V on Si's site near the interface of nitrided SiO2 on the polar faces of 4H-SiC, depth 3.1 Å into 4H-SiC measured from interface 1, the (0001) Si face of 4H-SiC facing nitrided SiO2 | HISS (remark: one site in one model; shallow levels aren't counted) | stable charge state in the p-type limit (E_F at the top of the 4H-SiC valence band): 1 e | equilibrium charge state at E_F = E_C in 4H-SiC: -1 e